[HSE06 hybrid DFT] Ta8Pt (space group No. 69), (001) surface, 20.5 Å slab (remark: doubtful: it includes the strain energy of another functional's geometry): E_surf = 3.05 J m-2
[SevenNet-l3i5 (machine-learned potential)] Li2PbGeSe4 (space group No. 121), (100) surface, 3.4 Å slab: E_surf = 0.31 J m-2
[r2SCAN meta-GGA] Ti5Ni6Al (space group No. 71), (001) surface, 12.0 Å slab: E_surf = 2.03 J m-2
[DFT (PBEsol)] GaAl3As2Sb2 (space group No. 156), (11-20) surface, 8.3 Å slab: E_surf = 0.53 J m-2
[r2SCAN meta-GGA] Li2EuGeS4 (space group I-42m), (100) surface, 13.0 Å film: E_surf = 0.50 J m-2
[DFT-LDA] La3BiSe2 (space group No. 164), (10-10) surface, 3.8 Å slab (remark: doubtful: it includes the strain energy of another functional's geometry): E_surf = 1.06 J m-2
[r2SCAN meta-GGA] AuBi (space group No. 225), (110) surface, 6.2 Å slab: E_surf = 0.50 J m-2
[r2SCAN meta-GGA] YAl (space group Cmcm), (001) surface, 8.8 Å film (remark: doubtful: it includes the strain energy of another functional's geometry): E_surf = 1.19 J m-2
[r2SCAN meta-GGA] V2O3 (space group No. 148), (11-20) surface, 9.5 Å slab (remark: doubtful): E_surf = 1.40 J m-2
[BLYP] WRhPt (space group Imm2), (010) surface, 9.7 Å film (remark: doubtful: it includes the strain energy of another functional's geometry): E_surf = 2.47 J m-2
[HSE06 hybrid DFT] Ru2CoAl2 (space group No. 139), (001) surface, 14.0 Å slab (remark: doubtful: it includes the strain energy of another functional's geometry): E_surf = 1.27 J m-2
[DFT-LDA] RuCuAl3 (space group No. 107), (110) surface, 4.4 Å slab (remark: doubtful: it includes the strain energy of another functional's geometry): E_surf = 1.78 J m-2
[r2SCAN meta-GGA] Y5Pd4In (space group P4/mmm), (110) surface, 9.9 Å film: E_surf = 1.09 J m-2
[PET-OMat-S (machine-learned potential)] WNi8 (space group I4/mmm), (001) surface, 7.1 Å film: E_surf = 2.60 J m-2
[r2SCAN meta-GGA] Rh3Ga (space group No. 221), (111) surface, 6.6 Å slab: E_surf = 1.61 J m-2
[r2SCAN meta-GGA] Zr2Ti2VN5 (space group I4mm), (110) surface, 4.4 Å film: E_surf = 1.39 J m-2
[HSE06 hybrid DFT] CsAuH3 (space group No. 139), (100) surface, 12.5 Å slab: E_surf = 0.12 J m-2
[HSE06 hybrid DFT] Hf4FeGa (space group No. 124), (110) surface, 9.0 Å slab (remark: doubtful: it includes the strain energy of another functional's geometry): E_surf = 1.65 J m-2
[DFT (PBEsol)] VPt2Pd6 (space group No. 69), (100) surface, 3.8 Å slab: E_surf = 2.08 J m-2
[r2SCAN+rVV10] CoTi2Ge2 (space group No. 127), (100) surface, 9.1 Å slab: E_surf = 2.11 J m-2
[WC] RbSb (space group P21/c), (010) surface, 10.7 Å film (remark: doubtful: it includes the strain energy of another functional's geometry): E_surf = 0.36 J m-2
[r2SCAN meta-GGA] PdIn4 (space group No. 125), (101) surface, 8.5 Å slab (remark: doubtful: it includes the strain energy of another functional's geometry): E_surf = 0.63 J m-2
[rev-vdW-DF2] B2PSb (space group R3m), (11-20) surface, 6.9 Å film (remark: doubtful: it includes the strain energy of another functional's geometry): E_surf = 1.24 J m-2
[DFT-LDA] YScRhPt (space group No. 99), (110) surface, 11.7 Å slab (remark: doubtful: it includes the strain energy of another functional's geometry): E_surf = 1.44 J m-2
[r2SCAN meta-GGA] Sc4AsSe4 (space group No. 87), (110) surface, 18.0 Å slab: E_surf = 0.95 J m-2
[r2SCAN meta-GGA] AgInGeO4 (space group I-4), (100) surface, 10.8 Å film: E_surf = 0.84 J m-2
[rigid-ion Morse (force field)] Co2Ge3O8 (space group No. 12), (100) surface, 14.3 Å slab: E_surf = 0.86 J m-2
[HSE06 hybrid DFT] Sr8Ca (space group I4/mmm), (001) surface, 8.8 Å film (remark: doubtful: it includes the strain energy of another functional's geometry): E_surf = 0.35 J m-2
[r2SCAN meta-GGA] Ti2Sn (space group No. 139), (001) surface, 13.5 Å slab: E_surf = 2.76 J m-2
[HISS] La2PdAl6 (space group P-3m1), (10-10) surface, 10.5 Å film (remark: doubtful: it includes the strain energy of another functional's geometry): E_surf = 0.97 J m-2
[HSE06 hybrid DFT] AgMnSe2 (space group No. 164), (11-20) surface, 3.8 Å slab (remark: doubtful: it includes the strain energy of another functional's geometry): E_surf = 0.19 J m-2
[DFT (PBEsol)] Ca2Ni (space group No. 63), (001) surface, 7.9 Å slab: E_surf = 0.74 J m-2